Q: What does rev-vdW-DF2 give for *Mo(CH₂CHCH₂) → *Mo(CH₂CCH₂) + *H over Mo(321) (remark: this method puts whole depositions too far uphill)?
A: The reaction energy E_rxn, non-interacting separate adsorbates is -0.15 eV.